First-principles data

We ran rev-vdW-DF2 on r2SCAN+rVV10 geometries on the reaction Si-N + CH3OH → Si-OCH3 + H-N of one molecule with one Si-N bond in amorphous SiBCN containing 8 atomic percent hydrogen (modeled as Si₂₈B₂₄N₅₄C₈H₁₀) (at one 1.77 Å bond picked for a low transition state, with the attacked Si bonded to 3 N and 1 C, and the leaving N to 1 H, 1 B and 1 Si at angles of 108° and 146° to the bond) (remark: not checked against measurements; the glass is a bond-switching model; other bonds change too; this glass's gap and easiest reactions may be those of defects) and found that its initial-state energy (molecule next to the bond) referenced to the free gas and the bare glass is -0.36 eV.